DFT results

Task: estimate the DFT-PBEsol result for Cd₂Ge₂PBi₃ (C2).
Answer: E_form 0.14 eV per atom

Task: estimate the DFT-r2SCAN result for Ge at the Sb position (Ge_Sb) (9-fold site) in BaPd₆Sb₄ (P6̄m2) (1 in 12).
Answer: ΔE_sub 0.17 eV

Task: estimate the MS-B86bl result for a neutral Sb vacancy (V_Sb) (site 2 of 6) in InGa₅Sb₆ (P1) (24-atom cell, from the pure elements) (remark: doubtful: it includes the strain energy of another functional's geometry).
Answer: defect formation energy 2.02 eV

Task: estimate the optB86b-vdW result for TaAg₄ (I4/m).
Answer: atomic volume 17.0 Å3/atom

Task: estimate the TM result for As at the Cu position (As_Cu) in La₂Cu₂O₅ (Pbam) (1 in 8).
Answer: DOS near E_F (about ±0.4 eV) 0.203 states/eV per atom

Q: What does SCAN+rVV10 give for As substituting for Te (next to 4 Ag and 2 Sb) in Ag3SbTe4 (C2/m) (1 in 12)?
A: The DOS near E_F (about ±0.4 eV) is 0.429 states/eV per atom.

Q: What does HSE12 give for RhPSe (P2₁3)?
A: The computed band-gap energy is 2.11 eV.

Task: estimate the MN12-SX result for K at the Cs position (K_Cs) in Cs₂ThCl₆ (Fm3̄m) (1 in 8).
Answer: computed largest gap near E_F 6.138 eV and computed E_gap (HOMO-LUMO) 6.138 eV

Q: What does DFT-HSE06 give for a neutral Al vacancy (site 2 of 3) in Sr2MgAu3Al4 (P-4m2) (30-atom cell)?
A: The DOS near E_F (about ±0.4 eV) is 0.432 states/eV per atom.

Q: What does SCAN+rVV10 give for a neutral Sn-on-Pb antisite (next to 6 S) in Pb4SnS4Se (C2/m) (30-atom cell) (remark: doubtful: the cells may differ in a second way, such as a distortion that only some of them made, so their differences needn't come from the stated change)?
A: The computed largest gap near E_F is 0.484 eV and the computed E_gap (HOMO-LUMO) is 0.484 eV.

Task: estimate the DFT (LDA) result for a 2D slab of ordered WS₁.₄Se₀.₆ (Cm) (1 layer) (remark: doubtful).
Answer: electron affinity 4.09 eV

Task: estimate the BEEF-vdW result for KInAs (P1̄).
Answer: directionally averaged hole effective mass (harmonic mean) 0.753 m_e

Q: What does DFT-PBEsol give for a neutral Si vacancy (V_Si) (next to 4 Ge, 1 Hf, 5 Si and 4 Ti) in ordered Hf₀.₂₅Ti₀.₇₅Ge₀.₅Si₁.₅ (C2) (36-atom cell, from the pure elements)?
A: The defect formation energy is 2.70 eV.

Q: What does DFT-r2SCAN give for the (110) surface of Ni3ZnAl2 (P4/mmm) (4.1 Å film)?
A: The DOS near E_F (about ±0.2 eV) is 0.620 states/eV per atom.

Task: estimate the r2SCAN+D3(BJ) result for a neutral Li interstitial defect (Liᵢ) in ordered Sc₀.₅In₀.₂₅Ga₀.₂₅N (Pmmm) (32-atom cell, from the pure elements).
Answer: defect formation energy 1.90 eV

Task: estimate the DFT-HSE06 result for K₃CrH₆ (Fm3̄m).
Answer: computed band-gap energy 4.74 eV